At the r²SCAN-L level, ordered CaPb2Se1.5S1.5 [Pmmm] shows a strong-absorption onset (α = 10 μm⁻¹) of 2.222 eV, a reflectivity at 589 nm of 36.55 %, a 589 nm refractive index of 4.032, an absorption index k at 589 nm of 0.316, a 193 nm refractive index of 1.092 and an absorption index k at 193 nm of 1.993.
At the HSE level, Au1 V8 [I4/mmm] (remark: doubtful: it includes the strain energy of another functional's geometry) shows a heat of formation of -0.1 eV per atom.
According to optB86b-vdW, a (100)-oriented surface of Ag3 As1 Se4 [Pmn2_1] (15.9 Å thick) has an ionisation energy of 5.3 eV.
At the HSE level, a (100)-oriented surface of N1 Nb1 O3 Zr1 [P2_1] (14.9 Å thick) shows a calculated VBM–CBM gap of 3.9 eV.
At the HSE level, Si_i (q = 0) in Mg1 Ru1 Si4 [Fmmm] (cell size N_atoms = 24) (remark: doubtful: the cell, or its vacuum, may be too small for this result) shows an electronic density of states near the Fermi level (within about 0.4 eV) of 0.160 states/eV per atom.
According to TM, a free-standing 2D crystal of I3 Ru1 [R-3] (2L) has an electronic density of states near the Fermi level (within about 0.2 eV) of 1.082 states/eV per atom.
At the PBEsol+D3(BJ) level, Sn substituting for Al (site 1 of 2) in In2GaAl3Sb6 [Pmm2] (1 in 6) shows a calculated highest occupied to lowest unoccupied eigenvalue gap of 0.000 eV.
According to HSE12s, a (110)-oriented surface of Ni3 W1 Zn2 [P4/mmm] (7.5 Å thick) (remark: doubtful: it includes the strain energy of another functional's geometry) has a surface energy γ of 2.1 J/m².
According to MACE-MPA-0 (machine-learned potential), V_Sn (q = 0) in Rh1 Sn1 Sr1 [P4/nmm] (24-site supercell, all Δμ = 0 relative to the elemental phases) has an E_form of 2.6 eV.
At the HSE level, V_Rh (q = 0) in Au1 Rh2 Y5 [Fmmm] (32-site supercell, all Δμ = 0 relative to the elemental phases) (remark: doubtful: it includes the strain energy of another functional's geometry) shows an E_form of 2.7 eV.
At the vdW-DF2 level, the (11-20) surface of Ti2Ta2Ru3Cu [R3m] (10.9 Å film) shows an electronic density of states near the Fermi level (within about 0.2 eV) of 0.650 states/eV per atom.
According to r²SCAN, the (010) surface of Pt5NiGe4 [Amm2] (3.5 Å film) has a mean NN distance of 2.354 Å, a slab thickness between the outermost nuclei of 4.427 Å and a minimum nearest-neighbour distance of 2.252 Å.
According to EAM (force field), Co2Pd2Ni3 [R3m] (remark: without LO-TO splitting) has a highest optical phonon frequency at Γ of 303 cm⁻¹.
At the PET-OMat-S (machine-learned potential) level, V_Au (q = 0) in Au1 Ga2 Zr1 [P4/mmm] (32-site supercell, all Δμ = 0 relative to the elemental phases) shows an E_form of 1.4 eV.
According to r²SCAN, Ga3 Zn1 Zr2 [R-3m] has a lattice parameter along the a axis of 5.259 Å and a lattice parameter c of 12.64 Å.
At the r²SCAN level, a (10-10)-oriented surface of As1 Ir1 Zr1 [P-62m] (22.7 Å thick) shows an electronic density of states near the Fermi level (within about 0.2 eV) of 0.481 states/eV per atom.